Calculated properties

Cs2CoCl5F [I4mm, tetragonal] was studied in WC (remark: doubtful: it includes the strain energy of another functional's geometry), where its alloy formation enthalpy from the Fm-3m parent compounds Cs2CoF6 and Cs2CoCl6 equals 13.59 meV per atom.